{"formula": "amorphous SiO₂ film surface with an areal OH density of 4.1/nm²", "case": "reaction C3H9OSi* + H* → C3H10OSi at a full inhibitor layer of (diethylamino)trimethylsilane (bound by SiMe3(NEt2) + H* → SiC3H9* + C4H11N; 2.8 per nm²), lateral cell area: 1.45 nm²", "xc": "transition-state theory on HSE06-D3(BJ)//r2SCAN+rVV10", "remark": "r2SCAN+rVV10 missed its lab check on layers' densities and losses; a lower path may exist; an unconfirmed saddle; one patch of a glass that a learned potential made; the slab has a lower form; with estimated vibrations", "Arrhenius activation energy of the forward reaction (250 °C) [eV]": 1.63, "log10 of the rate constant of the forward reaction in s⁻¹ (250 °C)": -2.2, "log10 of the reverse rate constant in s⁻¹ (250 °C)": 11.3}
{"formula": "amorphous Al₂O₃ film surface with an areal OH density of 7.2/nm²", "case": "reaction C5H10F3OSi* + H* → C5H11F3OSi at a full inhibitor layer of (dimethylamino)dimethyl(3,3,3-trifluoropropyl)silane (bound by SiMe2(C2H4CF3)(NMe2) + H* → SiC5H10F3* + C2H7N; 1.8 per nm²), lateral cell area: 1.11 nm²", "xc": "transition-state theory on r2SCAN+rVV10", "remark": "this method missed its lab check on layers' densities and losses; one patch of a glass that a learned potential made; the slab has a lower form", "Arrhenius activation energy of the forward reaction (250 °C) [eV]": 1.23, "log10 of the prefactor of the forward reaction in s⁻¹ (250 °C)": 12.5, "log10 of the rate constant of the forward reaction in s⁻¹ (250 °C)": 0.6, "Arrhenius activation energy of desorption of the gaseous product (250 °C) [eV]": 1.20, "log10 of the prefactor of desorption of the gaseous product in s⁻¹ (250 °C)": 19.6, "log10 of the rate constant of desorption of the gaseous product in s⁻¹ (250 °C)": 8.0}